DFT results

Calculations on VCu₂ [Cmcm, No. 63] (same cell size and shape as VAu₂) with rev-vdW-DF2 yield a DOS within ~0.4 eV of E_F of 1.002 states/eV per atom and a largest local magnetic moment (spin contribution) of 2.081 μB.
Calculations on SrCa3Hg8 [Cm] with r²SCAN (remark: doubtful) yield a DOS within ~0.4 eV of E_F of 0.482 states/eV per atom and a highest phonon frequency at q = 0 for the cell used in the calculation of 188.6 cm-1.
With BEEF-vdW, we obtain for La₆P₂SeS₃ [C2, No. 5] a DOS within ~0.4 eV of E_F of 0.544 states/eV per atom.
Calculations on BaCdGa3 [F222] with r²SCAN yield a DOS within ~0.4 eV of E_F of 0.344 states/eV per atom and a highest phonon frequency at q = 0 for the cell used in the calculation of 196.8 cm-1.
Calculations on CeHg [Pm-3m, No. 221] with HSE06 yield a DOS within ~0.4 eV of E_F of 0.736 states/eV per atom, a spin polarization around the Fermi energy of 22.87 % and a largest local magnetic moment (spin contribution) of 1.179 μB.
Calculations on HfTiN [Cmmm] with HSEsol yield a DOS within ~0.4 eV of E_F of 0.334 states/eV per atom and a highest phonon frequency at q = 0 for the cell used in the calculation of 629.3 cm-1.
Calculations on V₂Se₅ [C2/c, No. 15] with LDA yield a DOS within ~0.4 eV of E_F of 0.805 states/eV per atom, a spin polarization around the Fermi energy of 9.00 % and a largest local magnetic moment (spin contribution) of 0.575 μB.
Calculations on PdCu₄In [Cmmm, No. 65] with LDA yield a DOS within ~0.4 eV of E_F of 0.346 states/eV per atom.
With PBEsol+SOC, we obtain for TaWMo₂S₈ [P3m1, No. 156] a DOS within ~0.4 eV of E_F of 0.182 states/eV per atom.
With revTPSS, we obtain for Pd4Sn [P2/m] a DOS within ~0.4 eV of E_F of 0.541 states/eV per atom.
With PBEsol, we obtain for PdTe₃Se₂ [P2/m, No. 10] a DOS within ~0.4 eV of E_F of 0.416 states/eV per atom, a Voigt–Reuss–Hill shear modulus of 20.23 GPa, a Young's modulus E in the Hill approximation of 52.98 GPa, a highest phonon frequency at q = 0 for the cell used in the calculation of 203.5 cm-1, a Hill-averaged Poisson ratio of 0.310 and a v_L (polycrystal) of 3.251 km/s.
Calculations on La₂Cu₂Al₅Ga [Amm2, No. 38] with optB88-vdW yield a DOS within ~0.4 eV of E_F of 0.316 states/eV per atom.
With HISS, we obtain for HfZr₃Zn₂In₂ [I4mm, No. 107] a DOS within ~0.4 eV of E_F of 0.613 states/eV per atom and a mixing energy relative to Zr₂ZnIn and Hf₂ZnIn in the P4/mmm structure of -4.441 meV/atom.
Calculations on Hf₄PdIn [P2/m, No. 10] with r²SCAN yield a DOS within ~0.4 eV of E_F of 0.681 states/eV per atom and a highest phonon frequency at q = 0 for the cell used in the calculation of 192.0 cm-1.
Calculations on Cd2Rh2Ge [C2/m] with PBEsol yield a DOS within ~0.4 eV of E_F of 0.421 states/eV per atom and a highest phonon frequency at q = 0 for the cell used in the calculation of 325.7 cm-1.
With optB86b-vdW, we obtain for Ti2Co3NiAl6 [I4mm] a DOS within ~0.4 eV of E_F of 0.644 states/eV per atom.
Calculations on Ta₃Nb₃Mo₂WMn₃ [Imm2, No. 44] with LDA yield a DOS within ~0.4 eV of E_F of 0.659 states/eV per atom.
Calculations on Hf₃ZrV₂N₆ [P-6m2, No. 187] with MS-PBEl yield a DOS within ~0.4 eV of E_F of 0.477 states/eV per atom.
Calculations on CoFe₃Cu [P2/m, No. 10] with AM05 yield a DOS within ~0.4 eV of E_F of 1.145 states/eV per atom, a spin polarization around the Fermi energy of -20.37 % and a largest local magnetic moment (spin contribution) of 2.396 μB.
With PBEsol, we obtain for Nb5V3Au4 [P1] a DOS within ~0.4 eV of E_F of 0.953 states/eV per atom, a Voigt–Reuss–Hill shear modulus of 45.48 GPa, a Young's modulus E in the Hill approximation of 126.2 GPa, a highest phonon frequency at q = 0 for the cell used in the calculation of 254.9 cm-1, a Hill-averaged Poisson ratio of 0.388 and a v_L (polycrystal) of 4.557 km/s.
With MS1, we obtain for Mn₃CuN [P-4m2, No. 115] (same cell size and shape as Mn₃GaN) a DOS within ~0.4 eV of E_F of 0.675 states/eV per atom and a largest local magnetic moment (spin contribution) of 3.178 μB. When unstrained Mn3CuN (tetragonal, P4/mmm) is measured, the ordered moment is 1.12 μB (for Mn, Mn III site, approximate).
With HSE06+D3(BJ), we obtain for TaNbCSe₂ [C2/m, No. 12] a DOS within ~0.4 eV of E_F of 0.170 states/eV per atom and a mixing energy relative to Nb₂CSe₂ and Ta₂CSe₂ in the R-3m structure of -2.501 meV/atom.
Calculations on V₆Mo₃MnCr₂ [Cmmm, No. 65] ([010] axis strained uniaxially by -1.2%) with PBEsol yield a DOS within ~0.4 eV of E_F of 0.757 states/eV per atom, a strain energy of 1.043 meV/atom and a uniaxial stress (tension positive) of -2.186 GPa.
Calculations on MgRuO₄F [C2/m, No. 12] with r²SCAN yield a DOS within ~0.4 eV of E_F of 0.342 states/eV per atom, a spin polarization around the Fermi energy of 82.48 % and a largest local magnetic moment (spin contribution) of 0.438 μB.